| crystal | space group | functional | result |
|---|---|---|---|
| Ga₂O₇Si₂ | #2 | r2SCAN | mean atomic volume 11.0 Å^3/atom |
| zinc-blende ZnS | F-43m | AMSET without the carriers' screening of phonons (r2SCAN's bands fitted to HSE06's, with spin-orbit coupling) | μn at 600 K from AMSET 83 cm² V⁻¹ s⁻¹; AMSET power factor at 600 K and optimal electron doping 3.8 μW/(cm K²); Seebeck coefficient calculated with AMSET at 600 K and an electron concentration of 10¹⁹ cm⁻³ -191 μV K⁻¹; peak dimensionless figure of merit for electron carriers at 600 K with an assumed phonon thermal conductivity κph 0.19; μe (AMSET, 600 K, second-best axis) 83 cm² V⁻¹ s⁻¹; intrinsic electron–polar-phonon scattering rate at 600 K 91.4 per ps |